Computed values

Pca2₁ ZrO2 with an uncompensated oxygen-vacancy concentration of 3.12% of the O sublattice, (001)-oriented film, -2% biaxial strain, Zr32O62 supercell / HSE06 on r2SCAN+rVV10 geometries (remark: not checked against measurements) / calculated electronic band gap (counting any defect levels): 2.28 eV
the aqueous cleavage of the Si-O bond of SiH3-OSiH3 (a cluster model of hydrogen silsesquioxane) by HF with H3O⁺, 3 further explicit waters, etchant at 1 mol/L, its parts already together, associative path / ωB97M-V/SMD//B3LYP-D4 (remark: this method missed its lab check) / ΔE_elec of the reactant complex vs. separated reactants: -25.2 kJ mol⁻¹ / relative electronic energy of TS1 (Si–F formation and 2 H transfers, separated reactants taken as zero): -3.3 kJ mol⁻¹ / electronic energy of the first intermediate (adduct) relative to the separated reactants: -7.8 kJ mol⁻¹ / electronic energy ΔE of the second TS (transfer of H) measured from the separated reactants: -7.6 kJ mol⁻¹ / ΔE_elec of INT2 (adduct) vs. separated reactants: -32.6 kJ mol⁻¹ / ΔEel(separated reactants → product complex): -39.5 kJ mol⁻¹
hydroxylated wz-ZnO(0001) (5.6 μ-OH nm⁻²), surface Zn atom (bonded to 5 O; 1.2 Å below the adsorbate-free surface's top heavy atom; one of 2 alike) beside reacted H2S (split into SH (on Zn) and H (on O)), coverage 0.92 × 10¹⁴ cm⁻² / r2SCAN ΔSCF on r2SCAN+rVV10 geometries (remark: its lab check passed, but had no case like this; the slab has an unscreened polarization field; other products may be lower) / core-hole screening contribution to the Zn 2p3/2 BE shift relative to the substrate signal: 0.36 eV
aqueous [Au(C2H3N3)(H2O)3]³⁺, square planar, singlet, ligand bound by 1 ring N, protonated at ring N; ligand, in any protonation state: 1,2,4-triazole / B3LYP-D4/C-PCM with 12 explicit outer waters / dav(Au–N_ring): 1.997 Å / mean bond length ⟨Au–Ow⟩: 2.004 Å / number of hydrogen bonds donated to outer-sphere water molecules: 7 / number of hydrogen bonds accepted from outer-sphere water molecules: 1
amorphous SiOCN with 11 at.% H (Si40O40N18C10H14 model), one Xe atom / transition-state theory on PBE0-D3(BJ) on r2SCAN+rVV10 geometries (remark: not checked against measurements; the glass is a bond-switching model; uncertain by an order of magnitude or more; a real film may be far more permeable) / log10 of the permeability coefficient in mol/(m·s·Pa) at infinite dilution and 200 °C, median over 5 simulation cells: -37.5 / log10 of the permeability coefficient in mol/(m·s·Pa) at infinite dilution and 400 °C, median over 5 simulation cells: -30.7
GaN:Mg (rock salt, 12.5 cation% Mg, 4.17% of N sites vacant for charge compensation), fully relaxed, single Ga42Mg6N46 SQS / GGA-PBEsol (remark: not checked against measurements) / cell parameter a: 4.252 Å
interstitial Cl in a stack of a-SiO2 between Ru(0001) electrodes, O-enriched by 1.1 per nm², d = 1.9 Å from the electrode's outermost plane, interface 1, 10.5×10¹³ cm^-2 / r²SCAN (remark: one site in one model; only its sign was checked against measurements) / ΔΦe, positive for increasing effective work function: -0.04 eV
amorphous HfO2 film surface with an areal OH density of 6.7/nm², reaction [C6H5S]* + HfCl4 → Cl* + [C6H5S]HfCl3 at a full inhibitor layer of benzenethiol (bound by PhSH + OH* → C6H5S* + H2O; 4.2 per nm²), less one molecule per cell,, 1.19 nm² supercell / r2SCAN+rVV10 (remark: not checked against measurements; one patch of a glass that a learned potential made) / ΔE_rxn (separated reactants → separated products): 0.11 eV
rutile TiO2, substitutional Ga on the Ti site (Ga_Ti), charge 0, spin 1/2, about C1 symmetry, nucleus: O with 3 Ti at 1.93 to 2.02 Å, 2.75 Å from the atom with the most spin, mean of 2 alike / r2SCAN on HSE06 geometries / ¹⁷O CQ: 1.40 MHz / atomic spin population (Voronoi partitioning): 0.035 electrons
amorphous SiO2 film surface with an areal OH density of 4.1/nm², reaction [CH3O3S]* + MoO2Cl2 → Cl* + [CH3O3S]MoO2Cl at a full inhibitor layer of methanesulfonic acid (bound by MeSO3H + OH* → CH3SO3* + H2O; 3.4 per nm²), surface cell area 1.45 nm², p = 10 Pa / transition-state theory on r2SCAN+rVV10 (remark: not checked against measurements; an unconfirmed saddle; one patch of a glass that a learned potential made; the slab has a lower form; with estimated vibrations) / Ea(from adsorbed state, 400 °C) in the Arrhenius rate law: 1.58 eV / log10 of the prefactor of the reaction from the adsorbed state in s⁻¹ at 400 °C: 12.4 / log10 of the first-order rate constant for reaction of the adsorbed species, in s⁻¹, at 400 °C: 0.5 / log10 of the reverse rate constant in s⁻¹ at 400 °C: 5.5 / log10 of the reaction probability per surface collision at 400 °C: -12.2
NiAl in Pm-3m, randomly placed Ni atoms on Al sites, 6.1 per 100 lattice sites, or 12% of the Al sites / GGA-PBEsol / RMS atomic displacement from lattice sites: 0.06 Å / largest principal strain against the perfect crystal at equal volume (in any cell, uncertain by up to 2 points): 0.9 %
Cd on Sn's site in free-standing monolayer 1T-SnS2 / dielectric-dependent range-separated hybrid r2SCAN (remark: the defect holds the carrier little better than the perfect sheet does; the same atoms are lower as another defect; such values missed their lab check) / (+2/+1) double donor level above the valence band: 0.25 eV / (+2/+1) double donor level below the conduction band: 3.33 eV / ε(+2/+1) vs. vacuum: -7.77 eV
gas-phase oxidative addition RhCp + HI → RhHCpI / ωB97M-V//ωB97X-D3(BJ) (remark: this method missed its lab check on transition metals' reaction enthalpies) / 298 K reaction enthalpy: -207.4 kJ mol⁻¹ / ΔGr at 1 bar and 100 °C: -154.9 kJ mol⁻¹ / ΔGr at 1 bar and 200 °C: -140.1 kJ mol⁻¹ / ΔGr at 1 bar and 300 °C: -125.3 kJ mol⁻¹ / ΔGr at 1 bar and 400 °C: -110.5 kJ mol⁻¹
a-InGaZnO (In:Ga:Zn = 1:1:2), In atom (bonded to 5 O; 2.76 Å from the defect) at interstitial H (charge +1; as a hydroxyl; nearest metals Zn at 2.2 Å, Zn at 2.5 Å, In at 2.6 Å, In at 2.8 Å and In at 2.8 Å) / r²SCAN (remark: not checked against measurements; a learned potential made the glass; without the cell's charged background, about 0.2 eV higher per unit of positive charge; with the core hole its sign may differ) / initial-state ΔBE(In 1s) vs. the In mean in the defect-free film: 0.16 eV / initial-state ΔBE(In 1s) vs. the same atom without the defect: 0.40 eV
C interstitial at SiO2/4H-SiC interfaces on the two polar faces, interface 2, 4H-SiC (000-1) (C face)/amorphous SiO2, d = 0.9 Å into the SiO2, in the +1 charge state bonded to 2 O + 1 Si, in the -2 charge state to 2 O + 2 Si / TASK (remark: one site in one model; one charge is only metastable; includes a wider rearrangement of the stack; the defect moves or rebonds away from this site; the same calculation in HSE06 missed its lab check) / Et − Ev (+1/0), 4H-SiC: -0.37 eV
InGaZnO4 in P2/m, substitutional Li on the Zn site (Li_Zn), cation-ordered cell, M = 1 μB at charge 0, M = 0 μB at charge -1 / HISS (remark: this method missed its lab check) / (0/-1) acceptor level above the valence band: 1.18 eV / (0/-1) acceptor level below the conduction band: 2.86 eV
aqueous [SnCl4(H2O)2], octahedral, singlet / ωB97M-V/SMD//B3LYP-D4 with no outer waters / lowest Sn–Cl bond order (Wiberg): 0.68 / largest Wiberg index of any bond between tin and chlorine: 0.69 / Wiberg bond index between tin and the aqua ligand: 0.28
CoCl2 + NH3 → CoH(NH2)Cl2 (gas phase, oxidative addition) / PBE0-D3(BJ)//ωB97X-D3(BJ) (remark: the same calculation in ωB97M-V missed its lab check on transition metals' reaction enthalpies; a species has a lower, rearranged form; a species is a high-lying doublet, not what would really form) / 298 K reaction enthalpy: 221.1 kJ mol⁻¹
LuCd2 in P6/mmm, (10-11)-oriented single crystal, current direction [-12-10], completely diffuse boundary scattering at the surfaces / PBEsol + a Boltzmann size-effect model (remark: not checked against measurements; its bulk resistivity comes from a calculation that missed its lab check; the phonons aren't converged; the lattice has imaginary phonons at 295 K in one or more functionals) / thin-film resistivity at 295 K and 5 nm thickness: 29.3 uOhm cm / thin-film resistivity at 295 K and 10 nm thickness: 23.5 uOhm cm / thin-film resistivity at 295 K and 20 nm thickness: 20.6 uOhm cm
amorphous In-Ga-O with In:Ga = 1:2, Ga atom (bonded to 4 O; 2.40 Å from the defect) at an O vacancy (charge +2; the missing O was bonded to 2 In and 2 Ga; nearest metals In at 2.1 Å, Ga at 2.4 Å, Ga at 2.5 Å, In at 2.5 Å and Ga at 3.6 Å) / HSE06 on r2SCAN geometries (remark: such values missed their lab check; a learned potential made the glass) / NQCC C_Q for Ga-71: 33.6 MHz
the reaction Ru(CH2CHCHCH2)(CO)3(g) + 11 O3(g) → Ru(s) + 7 CO2(g) + 3 H2(g) + 11 O2(g) / CCSD(T) with measured sublimation enthalpies / reaction enthalpy at 298 K: -40.77 eV
hydroxylated monoclinic ZrO2(-111) with 4.5 bridging OH nm⁻², reaction C6H11O* + H2 → C6H12O + H* at a full inhibitor layer of 3-hexyne (bound by hexyne + H* → C6H11*; 3.0 per nm²), surface cell area 1.33 nm², p = 10 Pa / transition-state theory on HSE06-D3(BJ)//r2SCAN+rVV10 (remark: r2SCAN+rVV10 missed its lab check on layers' densities and losses; a higher saddle may lie on the way) / Ea(from adsorbed state, 250 °C) in the Arrhenius rate law: 1.22 eV / log10 of the first-order rate constant for reaction of the adsorbed species, in s⁻¹, at 250 °C: -0.3 / log10 of the reverse rate constant in s⁻¹ at 250 °C: 11.7 / log10 of the reaction probability per surface collision at 250 °C: -16.4
supported Ag_5 cluster on bare TiC(100), lowest-energy non-flat-lying structure / r2SCAN+rVV10 / minimum Ag-Ag interatomic distance in the cluster: 2.75 Å / nearest-neighbour distance to surface C: 2.17 Å / net Bader charge of the cluster: 0.17 e / total Hirshfeld spin moment of the cluster: 0.5 Bohr magnetons / cluster adhesion energy referenced to the unrelaxed gas-phase cluster in its supported shape (positive means bound): 5.82 eV
gas-phase reaction CoCl2(NHMe2) → CoCl2 + HNMe2 / r2SCAN-D4//PBE0-D3(BJ) (remark: this method missed its lab check) / bond dissociation energy at 298 K (as an enthalpy): 123.8 kJ mol⁻¹